Computed values

| Crystal | Space group | Case | Theory | Remark | Electron effective mass [m_0] | measured |
|---|---|---|---|---|---|---|
| orthorhombic Br1 Cl2 Li2 Rb1 | Immm, No. 71 | [010] axis strained uniaxially by +1.6% | DFT (LDA) | - | 0.38 | - |
| tetragonal Ba4 I1 Sb1 Te2 | I4/mmm, No. 139 | - | DFT-PBEsol | doubtful | 0.30 | - |
| trigonal Pb2CdBeS4 (lead cadmium beryllium sulfide) | P3m1, No. 156 | lattice fixed to that of Pb2CdBeSe4 | MVS | - | 1.08 | - |
| monoclinic Ba2Mg2Sb3 (barium magnesium antimonide) | C2/m, No. 12 | [001] axis strained uniaxially by -0.5% | DFT-r2SCAN | - | 0.46 | - |
| tetragonal GeI4 (germanium(IV) iodide) | I-42m, No. 121 | at 6 gigapascals | r2SCAN+D3(BJ) | - | 0.37 | - |
| tetragonal CdAl2Te4 (cadmium aluminum telluride) | P-42m, No. 111 | - | r2SCAN+rVV10 | - | 0.22 | - |
| orthorhombic Mg2 Pb1 Se2 Te1 | Cmc2_1, No. 36 | - | LAK | - | 0.49 | - |
| orthorhombic As1 N1 O1 | I2_12_12_1, No. 24 | lattice fixed to that of PNO | r2SCAN+D3(BJ) | - | 0.42 | - |
| 4H-carborundum | P6_3mc, No. 186 | applied [1-100]–[0001] shear of +2.4% | GFN1-xTB (tight binding) | doubtful | 0.54 | unstrained SiC (4H, P63mc): electron mass 0.4 m_e (per valley with 3 valleys, used for Richardson constant on (0001)) |
| triclinic C6H11NSe5 | P1, No. 1 | at 2 gigapascals | r2SCAN+D3(BJ)-ATM | - | 1.37 | - |
| Sn2SeTe | - | sheet, +2% biaxial strain in its plane | DFT-PBEsol | - | 0.11 | - |
| monoclinic Rb2LaInO4 (rubidium lanthanum indium oxide) | P2/m, No. 10 | - | DFT-HSE06 | - | 0.33 | - |
| α-oxygen | - | at 1.5 gigapascals | r2SCAN+D3(BJ) | - | 1.83 | - |
| RbTaF6 | Cmme | at 2.5 GPa | r2SCAN+D3(BJ) | doubtful | 8.89 | - |
| Li2HgSiS3Se | Cm | - | DFT-r2SCAN | - | 0.24 | - |
| cubic KVCl6 (potassium vanadium chloride) | F-43m, No. 216 | - | DFT-HSE06 | doubtful | 2.24 | - |